First-principles data

With HSE06 on r2SCAN geometries, we obtain for a Ga atom (bonded to 5 O at 1.89 to 2.01 Å) in amorphous mixed oxide of indium, gallium and zinc in the atomic proportions 4:2:3 (quenched sample no. 4, free of defects) (remark: such values missed their lab check; a learned potential made the glass) a gallium-71 quadrupolar coupling C_Q of 13.7 MHz. Calculations on a Ga atom (bonded to 4 O; 3.68 Å from the defect) at interstitial H (charge +1; as a hydroxyl; nearest metals Zn at 2.4 Å, Zn at 2.5 Å, Zn at 2.7 Å, Ga at 3.1 Å and Ga at 3.1 Å) in amorphous mixed oxide of indium, gallium and zinc in the atomic proportions 1:2:1 with HSE06 on r2SCAN geometries (remark: such values missed their lab check; a learned potential made the glass) yield a gallium-71 quadrupolar coupling C_Q of 9.5 MHz. Calculations on a Ga atom (bonded to 4 O; 3.35 Å from the defect) at an O vacancy (charge +2; the missing O was bonded to 1 Ga and 2 Zn; nearest metals Zn at 2.4 Å, Zn at 2.6 Å, Ga at 2.8 Å, Ga at 3.4 Å and Ga at 3.4 Å) in amorphous mixed oxide of indium, gallium and zinc in the atomic proportions 1:3:2 with r2SCAN (remark: such values missed their lab check; a learned potential made the glass) yield a gallium-71 quadrupolar coupling C_Q of 9.7 MHz and an electric field gradient asymmetry parameter of 0.82. Calculations on a Ga atom (bonded to 6 O at 1.86 to 2.20 Å) in In-Ga-O in the amorphous phase (In:Ga at. ratio 1:2) (quenched sample no. 1, free of defects) with LAK on r2SCAN geometries (remark: such values missed their lab check; a learned potential made the glass) yield a gallium-71 quadrupolar coupling C_Q of 29.4 MHz. Calculations on a Ga atom (bonded to 4 O at 1.81 to 1.87 Å) in amorphous mixed oxide of indium, gallium and zinc in the atomic proportions 1:4:1 (quenched sample no. 1, free of defects) with LAK on r2SCAN geometries (remark: such values missed their lab check; a learned potential made the glass) yield a gallium-71 quadrupolar coupling C_Q of 18.5 MHz. With HSE06 on r2SCAN geometries, we obtain for a Ga atom (bonded to 4 O at 1.84 to 1.86 Å) in amorphous mixed oxide of indium, gallium and zinc in the atomic proportions 2:1:1 (quenched sample no. 3, free of defects) (remark: such values missed their lab check; a learned potential made the glass) a gallium-71 quadrupolar coupling C_Q of -10.6 MHz. With LAK on r2SCAN geometries, we obtain for a Ga atom (bonded to 4 O; 3.38 Å from the defect) at an O vacancy holding two H (charge +2; as one H on metal and a hydroxyl; the missing O was bonded to 1 In and 2 Ga; nearest metals Ga at 1.7 Å, Ga at 2.2 Å, In at 2.4 Å, In at 3.2 Å and Ga at 3.4 Å) in amorphous In-Ga oxide (In:Ga = 3:1) (remark: such values missed their lab check; a learned potential made the glass; includes a lasting rearrangement of the glass) a gallium-71 quadrupolar coupling C_Q of 22.4 MHz. With LAK on r2SCAN geometries, we obtain for a Ga atom (bonded to 4 O; 4.00 Å from the defect) at interstitial H (charge -1; as H on metal; nearest metals Zn at 1.6 Å, In at 2.0 Å, Zn at 3.2 Å, Zn at 3.3 Å and In at 3.7 Å) in low-density a-InGaZnO4 model with ρ = 5.53 g·cm⁻³ (remark: such values missed their lab check; a learned potential made the glass; usually not the lowest form at this charge) a gallium-71 quadrupolar coupling C_Q of -16.4 MHz. With HSE06 on r2SCAN geometries, we obtain for a Ga atom (bonded to 4 O and 1 H; to 4 O without the defect; 1.93 Å from the defect) at an O vacancy holding one H (charge -1; as H on metal; the missing O was bonded to 3 Ga; nearest metals Ga at 1.3 Å, Ga at 1.8 Å, Ga at 2.5 Å, Ga at 3.0 Å and Ga at 3.1 Å) in amorphous Ga2O3 (a-Ga2O3) (remark: such values missed their lab check; a learned potential made the glass; metals trap two of the electrons, and in HSE06 such forms are almost never as stable as charge +1) a gallium-71 quadrupolar coupling C_Q of 19.3 MHz. Calculations on a Ga atom (bonded to 5 O; 3.25 Å from the defect) at an O vacancy holding one H (charge +1; as H on metal; the missing O was bonded to 3 Ga; nearest metals Ga at 1.9 Å, Ga at 2.4 Å, Ga at 2.6 Å, Ga at 3.0 Å and Zn at 3.3 Å) in Ga-Zn-O in the amorphous phase (Ga:Zn at. ratio 2:1) with LAK on r2SCAN geometries (remark: such values missed their lab check; a learned potential made the glass; includes a lasting rearrangement of the glass) yield a gallium-71 quadrupolar coupling C_Q of -9.5 MHz. With LAK on r2SCAN geometries, we obtain for a Ga atom (bonded to 4 O; 3.89 Å from the defect) at an O vacancy (charge 0; the missing O was bonded to 1 In, 1 Ga and 1 Zn; nearest metals In at 1.9 Å, Zn at 2.0 Å, Ga at 2.0 Å, Zn at 3.2 Å and Zn at 3.3 Å) in amorphous mixed oxide of indium, gallium and zinc in the atomic proportions 1:1:4 (remark: such values missed their lab check; a learned potential made the glass; it may ionize in a larger cell) a gallium-71 quadrupolar coupling C_Q of 13.0 MHz. With r2SCAN with semicore states, we obtain for a Ga atom (bonded to 4 O at 1.82 to 1.91 Å) in amorphous mixed oxide of indium, gallium and zinc in the atomic proportions 1:3:6 (quenched sample no. 3, free of defects) (remark: such values missed their lab check; a learned potential made the glass) a gallium-71 quadrupolar coupling C_Q of 15.6 MHz. Calculations on a Ga atom (bonded to 4 O; 3.84 Å from the defect) at interstitial H (charge -1; as H on metal; nearest metals In at 1.9 Å, In at 2.3 Å, In at 2.7 Å, In at 3.2 Å and Ga at 3.4 Å) in amorphous In-Ga oxide (In:Ga = 1:1) with r2SCAN (remark: such values missed their lab check; a learned potential made the glass; usually not the lowest form at this charge) yield a gallium-71 quadrupolar coupling C_Q of 15.6 MHz and an electric field gradient asymmetry parameter of 0.07. Calculations on a Ga atom (bonded to 4 O at 1.84 to 1.85 Å) in amorphous mixed oxide of indium, gallium and zinc in the atomic proportions 2:2:1 (quenched sample no. 4, free of defects) with r2SCAN (remark: such values missed their lab check; a learned potential made the glass) yield a gallium-71 quadrupolar coupling C_Q of -12.7 MHz and an electric field gradient asymmetry parameter of 0.70. Calculations on a Ga atom (bonded to 4 O; 3.05 Å from the defect) at an O vacancy (charge +2; the missing O was bonded to 1 In and 2 Ga; nearest metals In at 2.2 Å, Ga at 3.0 Å, Ga at 3.0 Å, Zn at 3.1 Å and Ga at 3.4 Å) in amorphous mixed oxide of indium, gallium and zinc in the atomic proportions 1:1:2 with HSE06 on r2SCAN geometries (remark: such values missed their lab check; a learned potential made the glass; the sign means little, as η is near 1) yield a gallium-71 quadrupolar coupling C_Q of -21.4 MHz. Calculations on a Ga atom (bonded to 5 O; 3.81 Å from the defect) at interstitial H (charge -1; as a hydroxyl; nearest metals Ga at 2.4 Å, Ga at 2.4 Å, Zn at 2.9 Å, Ga at 2.9 Å and Ga at 3.3 Å) in amorphous Ga-Zn oxide (Ga:Zn = 5:1) with HSE06 on r2SCAN geometries (remark: such values missed their lab check; a learned potential made the glass; metals trap two of the electrons, and in HSE06 such forms are almost never as stable as charge +1) yield a gallium-71 quadrupolar coupling C_Q of 17.8 MHz. Calculations on a Ga atom (bonded to 5 O; 2.74 Å from the defect) at an O vacancy holding one H (charge -1; as H on metal; the missing O was bonded to 1 In and 2 Ga; nearest metals Ga at 1.6 Å, Ga at 2.2 Å, In at 2.5 Å, Ga at 2.7 Å and Ga at 3.5 Å) in amorphous mixed oxide of indium, gallium and zinc in the atomic proportions 2:3:1 with r2SCAN (remark: such values missed their lab check; a learned potential made the glass; it may ionize in a larger cell; metals trap two of the electrons, and in HSE06 such forms are almost never as stable as charge +1) yield a gallium-71 quadrupolar coupling C_Q of 10.4 MHz and an electric field gradient asymmetry parameter of 0.81.